Computed values

Formula & Space group & System & Method & Remark & Result \\
\hline
clean GaAs(110) slab & - & C atom (bonded to 3 H and N; C-N 1.45 Å; one of 6 alike) of intact adsorbed Sn(NMe2)4, at a coverage of 0.74/nm² & r2SCAN+rVV10 & partly dissociated, with a bond stretched by over 18% & length of the shortest carbon–hydrogen bond 1.09 Å; longest C–H bond length 1.10 Å; vertical position with respect to the top non-H surface atom prior to adsorption 5.0 Å \\
InN (0001) face covered with adsorbed hydrogen & - & reaction AlCH3(g) + H* → AlH(CH3)* (insertion in a surface bond) at a surface In atom, θ(H) = 3/4, in-plane cell area 1.30 nm² & rev-vdW-DF2//r2SCAN+rVV10 & not checked against measurements; a carrier lies partly on the slab's underside & adsorption energy before reaction, E(adsorbed) − E(separated) -2.35 eV; ΔE_rxn from the separated reactants to the product -2.30 eV \\
wurtzite GaN & P63mc & Al on Ga's site next to interstitial H, net spin 1 μB at charge 0 and 0 μB at charge -1 & DFT (r2SCAN) & one charge is never the lowest (negative U); the pair isn't bound at some charges; this method missed its lab check & charge-state transition level (0/-1) referenced to the VBM 1.38 eV; charge-state transition level (0/-1) under the CBM 0.99 eV \\
cubic indium(III) phosphide & F-43m, No. 216 & In on the P site, charge +3, spin 1/2, about Cs symmetry, nucleus: In with 4 P at 2.54 to 2.57 Å, 6.52 Å from the atom with the most spin, mean of 2 alike & hybrid DFT (HSE06) & this charge is never the stable one; the isotropic part lacks core polarization & A_iso(¹¹⁵In) 15.4 MHz; axial component of the ¹¹⁵In hyperfine tensor, (A∥ − a_iso)/2 4.30 MHz \\
hydroxylated α-quartz SiO2(10-10) with 7.6 vicinal Si–OH per nm² & - & band of the rock of CH3 bonded to Si (mixed with the antisymmetric Si-C stretch of CH3 bonded to Si; the 2nd highest in wavenumber of 3 such; 2 modes per cell) at the reacting site after the step O-H* + SiMe3(NMe2) → O-SiMe3* + HNMe2, cell area 1.3 nm² & rev-vdW-DF2 & such values missed their lab check in r2SCAN+rVV10; the product may have lower forms & harmonic freq. (intensity-weighted avg.) 753 1/cm \\
baddeleyite-type hafnium dioxide & - & pair made of a substitutional Sc impurity at the Hf site and a substitutional Ta impurity at the Hf site, q = +1, S = 1/2, approximately C1 symmetry & hybrid DFT (HSE06) & - & total hafnium spin population -0.03 electrons; total oxygen spin population 1.04 electrons; total scandium spin population -0.01 electrons; total tantalum spin population 0.00 electrons \\
cadmium-doped wurtzite ZnS (50% of cation sites) & - & single-domain, fully relaxed Zn24Cd24S48 supercell, one special quasi-random structure & DFT-LDA & not checked against measurements; uncertain, as one strain is very soft & d33 piezoelectric coefficient 4.9 pm/V; d31 piezoelectric coefficient -2.7 pm/V; d15 piezoelectric coefficient -7.3 pm/V \\
tetragonal Ru2Al3 & I4/mmm, No. 139 & anti-site disordering, long-range order 0.00, with 1 for full order and 0 for random, initialized ferromagnetically, frozen ions, averaged over crystal directions & r2SCAN + Kubo-Greenwood on PBEsol geometries & not checked against measurements; the lattice partly rebuilt itself on relaxing; a cell changed shape, which a film might not allow; this functional tends to overestimate metals' moments; relaxed without spin & ρ0↑ (↑ = spin parallel to the starting moments) 450 μΩ-cm; ρ0↓ (↓ = spin antiparallel to the starting moments) 450 μΩ-cm \\